4H-SiC:Tl (P63mc, [Tl] = 1.3×10²¹ cm⁻³, 2.78% of Si sites), periodic neutral impurity centers of 3m symmetry, hexagonal site with a first shell of 4 C, pristine r2SCAN lattice vectors, non-SOC calculation by TASK on r2SCAN geometries (remark: not checked against measurements; another form is close in energy, and other methods may prefer it; its carriers are neither clearly free nor bound) => shift on doping of the lowest level into which the conduction band edge splits (minority spin) 0.072 eV, spectral weight of the lowest level into which the conduction band edge splits (minority spin) 80 %, shift on doping of the second-lowest level into which the conduction band edge splits (minority spin) 0.386 eV, spectral weight of the second-lowest level into which the conduction band edge splits (minority spin) 15 %
second transition state in the aqueous cleavage of the Sn-N bond of Sn(OH)3-NHSn(OH)3 (a cluster model of the oxidised surface of a nitride of Sn) by HF with H3O⁺, 3 further explicit waters, etchant at 1 mol/L, its parts already together, a path on which the metal first binds the new group; at this point: Sn-N breaks and H transfer by B3LYP-D4/C-PCM => Sn-N distance (bond to the leaving group) 3.187 Å, magnitude of the imaginary frequency 170 cm-1
initial complex formed between RhF6 and HCl in the gas phase before protolytic cleavage to RhClF5 and HF, quartet PES by ωB97X-D3(BJ) => H-F distance (bond that the reaction forms) 2.35 Å, H-F Mayer bond order (bond that the reaction forms) 0.00
amorphous oxide with a metal composition of In:Ga:Zn = 5:1:3, O atom (bonded to 1 In and 3 Zn at 1.97 to 2.27 Å), quenched sample no. 5, free of defects by DFT-r2SCAN (remark: such values missed their lab check; a learned potential made the glass) => quadrupole coupling C_Q of ¹⁷O -1.58 MHz, field-gradient asymmetry η 0.79
reaction IrCp(CO)2* → Ir(cyclo[CCHCHCHCH])(CO)2* + H* on Ir(211) precovered with 7.7 NH per nm², supercell area of 1.82 nm² by rev-vdW-DF2 => C-H distance in the transition state (breaking bond) 1.44 Å, magnitude of the transition state's imaginary frequency (rigid slab) 650 cm-1, net Bader charge on the adsorbate in the transition state -0.62 e, zero-point correction to the forward barrier -0.15 eV
the aqueous oxidation of the Ge-Si bond of Ge(SiH3)2(OH)-SiH3 (a cluster model of SiGe) by H2O2 with F⁻, 3 further explicit waters, etchant at 1 mol/L, its parts already together, multistep oxidation by r2SCAN-D4/SMD//B3LYP-D4 (remark: this method missed its lab check; ωB97M-V's barriers for Ge and SiGe are far above those from measured etch rates) => Gibbs energy barrier at 25 °C (largest rise from the reactants or any minimum reached first) 55.0 kJ/mol, log10 of the Eyring rate per bond in s⁻¹ (25 °C, 1 mol/L of preassociated etchant) 3.2
SiH2Br2 adsorbed on tetragonal MoSi2(110) with mixed Mo/Si termination by rev-vdW-DF2 (remark: some starts fell apart, so it may be short-lived) => zero-point energy change on adsorption -0.06 eV, net Bader charge on the adsorbate -0.69 e, work function change on adsorption (one adsorbate per 1.25 nm²) 0.20 eV
W on Ga's site with added H near the interface of amorphous SiO2 on β-Ga2O3(-201), 2.6 Å into β-Ga2O3 from interface 1 by DFT-HSE06 (remark: one site in one model; not checked against measurements) => passivation reaction energy (negative if exothermic) exchanging atoms with H2 molecules (Fermi level at mid-gap of β-Ga2O3) -0.39 eV
amorphous oxide with a metal composition of In:Ga:Zn = 3:1:2, Zn atom (bonded to 4 O; 3.98 Å from the defect) at an O vacancy (charge 0; the missing O was bonded to 4 In; nearest metals In at 2.0 Å, In at 2.1 Å, In at 2.2 Å, In at 2.6 Å and Ga at 3.5 Å) by LAK on r2SCAN geometries (remark: such values missed their lab check; a learned potential made the glass; includes a lasting rearrangement of the glass) => quadrupole coupling C_Q of ⁶⁷Zn -17.5 MHz
corundum (alumina), B_O center by r2SCAN with HSE06 band edges => zero phonon line (electron capture at charge +3) 4.18 eV, relaxation energy (electron capture at charge +3) 3.11 eV
the aqueous oxidation of the Ge-H bond of Ge(GeH3)(OH)2-H (a cluster model of germanium) by H2O2, 3 further explicit waters, etchant at 1 mol/L, multistep oxidation by r2SCAN-D4/SMD//B3LYP-D4 (remark: this method missed its lab check; ωB97M-V's barriers for Ge and SiGe are far above those from measured etch rates) => Gibbs energy barrier at 25 °C (largest rise from the reactants or any minimum reached first) 101.2 kJ/mol, log10 of the Eyring rate per bond in s⁻¹ (25 °C, 1 mol/L of etchant) -4.9
SiH2Cl2* → SiH2Cl* + Cl* step on a CoSi(100) slab with Co/Si termination and 0.6 iPr-dad per nm² already adsorbed, 1.56 nm² cell, iPr-dad: 1,4-diisopropyl-1,4-diazabutadiene by optB88-vdW//rev-vdW-DF2 (remark: the same calculation in rev-vdW-DF2 missed its lab check on clean surfaces' barriers; the barrier may be far too high, as the path may not begin at the reactant's lowest pose; the clean surface's value is doubtful; the clean surface's cell may differ in width) => energy of the transition state less that on the clean surface, both relative to the gas -0.22 eV
monoclinic hafnium oxide, Zr_Hf–Sc_Hf complex, charge 0, spin 1/2, about C1 symmetry, nucleus: O with 2 Hf at 2.14 to 2.23 Å and 1 Sc at 2.19 Å, with the most spin by DFT-HSE06 => isotropic ¹⁷O hyperfine coupling a -44.5 MHz, axial ¹⁷O hyperfine coupling b (A∥ = a + 2b) -122 MHz, quadrupole coupling eQVzz/h of ¹⁷O -14.5 MHz, field-gradient asymmetry η 0.09, net spin on the atom (in its Voronoi cell) 0.827 electrons, net s spin on the atom (in its PAW sphere) 0.012 electrons
monoclinic ordered In0.125Al0.875N (Cm), Ce_Al center, ordered compound, not a random alloy, Wyckoff site 2a, 4 × N at d_avg = 1.91 Å by DFT-HSE06 (remark: not checked against measurements) => zero phonon line (electron capture at charge +1) 2.29 eV, relaxation energy (electron capture at charge +1) 0.73 eV, mean phonon energy (electron capture at charge +1) 81 meV, lower bound on the Huang Rhys factor (electron capture at charge +1) 9.0, classical barrier to nonradiative capture (electron capture at charge +1) 0.82 eV, emission peak if radiative (electron capture at charge +1) 1.55 eV
amorphous oxide with a metal composition of In:Ga:Zn = 1:4:1, O atom (bonded to 1 In, 1 Ga and 1 Zn; 3.87 Å from the defect) at interstitial H (charge -1; as a hydroxyl; nearest metals Ga at 2.4 Å, Ga at 2.7 Å, In at 2.8 Å, In at 3.0 Å and Ga at 3.1 Å) by DFT-r2SCAN (remark: such values missed their lab check; a learned potential made the glass; metals trap two of the electrons, and in HSE06 such forms are almost never as stable as charge +1) => quadrupole coupling C_Q of ¹⁷O 5.31 MHz, field-gradient asymmetry η 0.25
an extra Ni atom in organosilicate glass (SiCOH) with CH2 as a quarter of its bridges, charge +2, Fermi level at mid-gap, mean over cells' lowest sites by r2SCAN+rVV10 on r2SCAN geometries (remark: not checked against measurements; the glass is a bond-switching model) => solution energy (against bulk Ni) 5.11 eV, solution energy (against a free Ni atom) 0.26 eV
anatase titanium dioxide, Cr_Ti center, net spin moment: 1 μB for charge +1, 2 μB for charge 0 by HISS => mass-weighted displacement ΔQ between the charge states (+1/0) 2.80 amu^½ Å, largest displacement of an atom between the charge states (+1/0) 0.28 Å
CH4/Ge(111)-(2×2) adatom/rest-atom reconstruction (bare), molecular adsorption, coverage 0.60 nm⁻² by r2SCAN+rVV10 (remark: this method missed its lab check) => adsorption energy (negative if bound) -0.18 eV
O vacancy near the SiO2/Si(001) interface (model 3), 5.7 Å into the amorphous SiO2 from interface 1, total charge 0, reaction: Si-Si + a free H atom → Si• + H-Si, or a bridge of H by r2SCAN+rVV10 (remark: one path at one site in one model; the start is hardly a minimum; not checked against measurements) => forward barrier 0.01 eV, reaction energy (final less initial state) -1.69 eV
cubic titanium nitride (TiN) (Fm-3m), Ir_Ti center by DFT-r2SCAN => Bader charge of Ir 1.01 e, magnetic moment of Ir 0 μB, shortest Ir-N distance 2.13 Å
monoclinic IGZO (InGaZnO4) (P2/m), F_i–Li_Zn complex, Ga and Zn ordered in rows, charge -1, spin 1/2, about C1 symmetry, nucleus: Zn with 5 O at 1.97 to 2.12 Å, 2.12 Å from the atom with the most spin by DD-PBE0 on HSE06 geometries (remark: the isotropic part lacks core polarization) => isotropic ⁶⁷Zn hyperfine coupling a -20.0 MHz, axial ⁶⁷Zn hyperfine coupling b (A∥ = a + 2b) 1.14 MHz
cubic Al2Sc (Fd-3m), Va_Sc–O_i complex by DFT-r2SCAN (remark: not checked against measurements) => formation energy relative to that of O's most stable site (extreme Al-rich limit, where a native defect costs no energy) 0.61 eV, formation energy relative to that of O's most stable site (extreme Sc-rich limit, where a native defect costs no energy) 2.73 eV, formation energy relative to that of O's most stable site (chemical potentials midway between their two extremes) 1.67 eV
zinc-blende cadmium telluride (F-43m), As_Te–As_Te complex, charge +2, atom: As with 1 As at 2.45 Å and 3 Cd at 2.58 to 2.68 Å, part of the defect by HSE06 ΔSCF on r2SCAN geometries (remark: such values missed their lab check) => core-level As 3d binding-energy shift (relative to As on Te's site at charge -1) 1.62 eV
alpha-gallium nitride, Mn_Ga–Ca_Ga complex, charge 0, spin 3/2, about Cs symmetry, nucleus: Ga with 4 N at 1.94 to 1.97 Å, 3.14 Å from the atom with the most spin, mean of 2 alike by PBEsol on HSE06 geometries => quadrupole coupling eQVzz/h of ⁶⁹Ga 7.71 MHz, net spin on the atom (in its Voronoi cell) 0.008 electrons
Al(N(CH3)2)3Cl* → Al(N(CH3)2)2Cl* + N(CH3)2* step on Al-terminated ZrAl3(110) in the D0₂₃ (tI16) structure by r2SCAN+rVV10//rev-vdW-DF2 (remark: the same calculation in rev-vdW-DF2 missed its lab check) => activation barrier from the adsorbed reactant 0.41 eV
dissociation of adsorbed CH3OH into adsorbed CH3 and OH on Ru(0001) with 1.9 cyclopentadienyl (Cp) per nm² already adsorbed, supercell area of 1.59 nm² by RPBE//rev-vdW-DF2 (remark: not checked against measurements) => reaction energy (each species adsorbed separately) -0.61 eV
orthorhombic (Pca2_1) Hf0.5Zr0.5O2(001) ferroelectric capacitor with Ti-terminated TiN(111) electrodes at zero bias, 8 cation planes thick, ordered alloy, rock-salt TiN strained to fit the film, abrupt single-domain model, polarization counted from cubic fluorite, with 1/6 O removed for each outermost cation at its top interface, at the top electrode by RPBE on r2SCAN+rVV10 geometries (remark: the same calculation in r2SCAN+rVV10 missed its lab check; a band edge is near the Fermi level in r2SCAN+rVV10, so carriers may spill into the film; electrons in the film probably pin an interface's barrier; includes any change in the interface's bonding) => change in the electron barrier on polarization switching (pointing away from the electrode minus toward it) 0.52 eV
4H-silicon carbide (P6_3mc), F_C center, 4H host, defect with net charge +3 on the hexagonal carbon lattice site by HSE06 (partly with r2SCAN force constants) + T-matrix (remark: not checked against measurements; the defect's scattering is probably a little low; a charged defect's resonance can depend on the cell's size; rough, as a distortion around the defect is nearly unstable) => lowest resonant phonon-scattering frequency (sharp or broad, from the scattering phase shifts) 3.6 THz
the reaction Rh(CH2CHCH2)3* → Rh(CH2CHCH2)2* + CH2CHCH2* on Rh(111) precovered with 3.8 I per nm², 1.57 nm² cell by harmonic transition-state theory on r2SCAN+rVV10//rev-vdW-DF2 (remark: the same calculation in rev-vdW-DF2 missed its lab check on clean surfaces' barriers; only an estimate, as no saddle converged; the slab's lower magnetic state isn't used) => log10 of the forward rate constant in s⁻¹ (200 °C) 11.2, log10 of the forward rate constant in s⁻¹ (300 °C) 11.5, log10 of the forward rate constant in s⁻¹ (400 °C) 11.7, log10 of the backward rate constant in s⁻¹ (300 °C, per site at unit coverages) -6.7
bare Al(111), band of the antisymmetric C-H stretch of CH3 bonded to Al (2 modes per cell) at the reacting site after the step SiMe3* → SiMe2* + Me* (earlier: SiMe3(NMe2) dissociates at its bond to NMe2), 1.1 nm² cell by r2SCAN+rVV10 (remark: the product may have lower forms) => mean length of the stretching bonds 1.096 Å, Cartesian force constant between the bond's two atoms (along the bond) 29.7 eV/Å²
bare Pd(111), C atom (bonded to 3 H and N; one of 2 alike) of intact adsorbed SiMe3(NMe2), coverage 0.95 per nm² by PBEsol ΔSCF on r2SCAN+rVV10 geometries (remark: its lab check passed, but had no case like this) => core-level C 1s binding energy (from the Fermi level, calibrated to one measured line) 285.02 eV
H3PO4-assisted Si(NHSiH3)2F-NHSiH3 + H2O reaction (aqueous Si–N cleavage, silicon nitride cluster model), 3 added explicit waters, c(etchant) = 1 mol/L, along the associative path by LC-ωPBE-D3(BJ)/SMD//B3LYP-D4 (remark: this method missed its lab check; ωB97M-V's Si-N barriers are far below those from measured etch rates) => Gibbs energy barrier at 25 °C (largest rise from the reactants or any minimum reached first, even off the path) 71.6 kJ/mol, log10 of the Eyring rate per bond in s⁻¹ (25 °C, 1 mol/L of etchant) 0.3